Calculated properties

With rev-vdW-DF2, we obtain for a substitutional Ag impurity at a lattice site 2.3 Å beneath the (111) surface of Pd (remark: this method missed its lab check on pure metals) an E_sub (Ag replacing Pd, solid Ag and Pd as references) of -0.08 eV and a solute segregation energy (zero at the corresponding site 4.5 Å deep, negative where this site is more stable) of -0.06 eV.
Calculations on a free-standing (1̄11) slab of monoclinic (P21/c) Hf₀.₅Zr₀.₅O₂ with 5 cation layers (Hf and Zr in alternate planes, with 6 H2O taken up on each face per 44 Å² cell) with r²SCAN on r²SCAN+rVV10 geometries (remark: the same calculation in r2SCAN+rVV10 missed its lab check) yield a surface energy σ (mean of both faces, relative to the crystal and free H2O at 0 K) of -0.9 J/m^2 and an integral adsorption energy per H₂O, starting from the uncovered film (negative for exothermic uptake) of -0.960 eV.